With r²SCAN, we obtain for an O vacancy with added 2 H near the interface of amorphous HfO2 on amorphous SiO2 (5.5 Å into the amorphous HfO2 from interface 1) (remark: one site in one model; the same calculation in HSE06 missed its lab check) an E_t − E_v (+2/0), a-HfO₂ of 2.83 eV.